At the r2SCANh level, Al$_2$MgO$_4$ spinel in Fd-3m shows a magnetization M of 0.0 μB per atom. According to HSEsol, monoclinic Ge$_2$Li$_4$N$_6$Sr$_3$ in C2/m has a magnetization M of 0.0 μB per atom. According to r2SCAN, PaOs4B4 in P42/n has a magnetization M of 0.0 μB per atom. According to HSE06, monoclinic Na$_2$O$_{12}$P$_4$Sr in C2 has a magnetization M of 0.0 μB per atom. At the r2SCAN level, cubic H$_6$NbTi in Pm-3 shows a magnetization M of 0.0 μB per atom. According to r2SCAN, Ba4Ti3SiO12 in R-3m has a magnetization M of 0.0 μB per atom. According to r2SCAN+U, triclinic AgF$_6$Mo in P-1 (remark: the magnetic order is undecided) has a magnetization M of 0.1 μB per atom. At the PBE level, hexagonal FeOs$_3$Zr$_2$ in P6$_3$/mmc shows a magnetization M of 0.0 μB per atom. At the rev-vdW-DF2 level, trigonal GaLiSe$_2$ in P3$_1$21 shows a magnetization M of 0.0 μB per atom. According to r2SCAN, trigonal AlC$_2$MgSc in P3m1 has a magnetization M of 0.0 μB per atom. At the r2SCAN level, orthorhombic CrNiRh in Imm2 shows a magnetization M of 0.0 μB per atom. At the r2SCAN level, LuPt5P in P4/mmm shows a magnetization M of 0.0 μB per atom. According to r2SCAN, rhombohedral Na$_7$S$_{13}$Sb$_6$ in R-3 has a magnetization M of 0.0 μB per atom. According to r2SCAN+rVV10, rhombohedral NaO$_2$Tl in R-3m has a magnetization M of 0.0 μB per atom. According to r2SCAN, hexagonal HfLuO$_6$Ta in P-6 has a magnetization M of 0.0 μB per atom. According to r2SCAN+U, triclinic Ca$_3$Cu$_2$Mn$_3$O$_{12}$ in P1 (remark: the magnetic order is undecided) has a magnetization M of 0.2 μB per atom.